r2SCAN+rVV10 run on SiMe2(NMe2)2 adsorbed on Ru(0001), with a full layer of H in fcc hollows, coverage 0.99 per nm², intact (remark: at best metastable, as a reacted form is lower in r2SCAN+rVV10) finished: shortest nonbonded distance from adsorbate N to surface Ru = 3.46 Å, largest change in Si-N bond length on adsorption = 0.031 Å, largest change in C-N bond length on adsorption = 0.015 Å, largest change in C-H bond length on adsorption = 0.014 Å